Computed values

The (0001) surface of ZnCrF6 in R-3 (ending in half a plane of Zn over 3 F, from the bulk band edges) was studied in r²SCAN+U, where its ionization potential equals 9.4 eV. Within r²SCAN, the (001) facet of orthorhombic rubidium tetracyanoplatinate in Imma, orthorhombic (terminated by 2 N over half a layer of Rb and 2 C, from the bulk band edges) is found to have an ionization potential of 6.3 eV.